{"compound": "tetragonal Y4Pt2N", "space_group": "P4/mmm", "system": "He interstitial", "method": "r²SCAN", "change in total magnetization of the cell upon insertion of one He atom [μ_B]": 0.15}
{"compound": "(100)-oriented orthorhombic Ba4CaTeO8 surface", "space_group": "Cmmm", "method": "band alignment in G0W0 (on r2SCAN's bands)", "remark": "the crystal distorts in a learned potential", "IP (G0W0, most stable surface) [eV]": 5.01, "G0W0 electron affinity [eV]": 0.12}